Task: estimate the r2SCAN result for TaVC2 [R3m].
Answer: ρ(300 K) 27.1 μΩ-cm

Q: What does HSE06 give for VAlNAs [P3m1]?
A: The computed band gap is 0.00 eV.